First-principles data

formula  space group  system  functional  remark  result
Ni_ad on Al-terminated NiAl(111) (CsCl prototype)  -  unreconstructed, termination with the lowest surface energy  RPBE + transition-state theory with r2SCAN vibrations  the same calculation in r2SCAN missed its lab check on pure metals' adatoms; this ideal face wouldn't be stable in equilibrium  log10 of the defect diffusivity in cm²/s at 300 °C -13.6
Al$_2$Sc  Fd-3m  Sc monovacancy  RPBE + transition-state theory with r2SCAN vibrations  the same calculation in r2SCAN missed its lab check on diffusion in compounds  log10 of the defect diffusion coefficient in cm²/s at 300 °C -9.5
Cu vacancy on the Al/Cu-terminated (20-1) surface of C2/m CuAl  -  ideal cut, cell with β = 125°  RPBE + transition-state theory with r2SCAN vibrations  the same calculation in r2SCAN missed its lab check on pure metals' adatoms; a lower path may exist; a lower form of the defect may exist; another, rearranged cut of this plane is lower; this ideal face wouldn't be stable in equilibrium  decimal logarithm of the defect diffusivity in cm²/s for surface migration across [0-10] at 300 °C -10.4; log10 of the surface mass-transport diffusivity δD (cm³/s) at 100 °C across [0-10], stoichiometric crystal -26.6; log10 of the surface mass-transport diffusivity δD (cm³/s) at 300 °C across [0-10], stoichiometric crystal -20.0; log10 of the surface mass-transport diffusivity δD (cm³/s) at 400 °C across [0-10], stoichiometric crystal -18.1
Si vacancy on Ni-terminated δ-Ni2Si(100)  -  unreconstructed, termination with the lowest surface energy  r2SCAN + transition-state theory with r2SCAN vibrations  this method missed its lab check on pure metals' adatoms; its lowest form is Ni vacancy plus Ni on Si's site; a lower path may exist; uses lower magnetic states in which it wasn't relaxed  decimal logarithm of the defect diffusivity in cm²/s for surface migration across [010] at 300 °C -22.6; log10 of the surface mass-transport diffusivity δD (cm³/s) at 100 °C across [010], stoichiometric crystal -62.7; log10 of the surface mass-transport diffusivity δD (cm³/s) at 300 °C across [010], stoichiometric crystal -43.5; log10 of the surface mass-transport diffusivity δD (cm³/s) at 400 °C across [010], stoichiometric crystal -38.2
the Lu adatom on Al/Lu-terminated C15 Al2Lu(110)  -  ideal cut, lowest-energy termination  PBEsol + transition-state theory with r2SCAN vibrations  the same calculation in r2SCAN missed its lab check on pure metals' adatoms; its lowest form is Lu on Al's site plus Al adatom; a lower path may exist; this ideal face wouldn't be stable in equilibrium  decimal logarithm of the defect diffusivity in cm²/s for surface migration across [-110] at 300 °C -19.3; log10 of the surface mass-transport diffusivity δD (cm³/s) at 100 °C across [-110], stoichiometric crystal -43.9; log10 of the surface mass-transport diffusivity δD (cm³/s) at 300 °C across [-110], stoichiometric crystal -31.6; log10 of the surface mass-transport diffusivity δD (cm³/s) at 400 °C across [-110], stoichiometric crystal -28.2
Al adatom on Al/Cu-terminated θ-CuAl2(101)  -  surface atoms repositioned to the most stable arrangement identified in the cell of the ideal termination  PBEsol + transition-state theory with r2SCAN vibrations  the same calculation in r2SCAN missed its lab check on pure metals' adatoms; this form of the face wouldn't be stable in equilibrium; the path runs obliquely to this direction  log10 of the defect diffusivity along [-1-11] in cm²/s at 300 °C -6.2; lg(δD) for surface mass transport parallel to [-1-11], δD in cm³/s, T = 100 °C, stoichiometric crystal -24.7; lg(δD) for surface mass transport parallel to [-1-11], δD in cm³/s, T = 300 °C, stoichiometric crystal -19.0; lg(δD) for surface mass transport parallel to [-1-11], δD in cm³/s, T = 400 °C, stoichiometric crystal -17.4
W self-adatom on the (111) face of BCC W  -  surface reconstruction not considered  PBEsol + transition-state theory with r2SCAN vibrations  the same calculation in r2SCAN missed its lab check; this ideal face wouldn't be stable in equilibrium  log10 of the defect diffusivity in cm²/s at 300 °C -24.0; log10 δD_s (cm³/s) at 100 °C -47.1; log10 δD_s (cm³/s) at 300 °C -33.9; log10 δD_s (cm³/s) at 400 °C -30.3
Al vacancy on Al-terminated D019 Al3Y(10-11)  -  unreconstructed, termination with the lowest surface energy  r2SCAN + transition-state theory with r2SCAN vibrations  this method missed its lab check on pure metals' adatoms; uses lower magnetic states in which it wasn't relaxed; this ideal face wouldn't be stable in equilibrium  decimal logarithm of the defect diffusivity in cm²/s for surface migration across [010] at 300 °C -16.9; log10 of the surface mass-transport diffusivity δD (cm³/s) at 100 °C across [010], stoichiometric crystal -36.0; log10 of the surface mass-transport diffusivity δD (cm³/s) at 300 °C across [010], stoichiometric crystal -26.4; log10 of the surface mass-transport diffusivity δD (cm³/s) at 400 °C across [010], stoichiometric crystal -23.7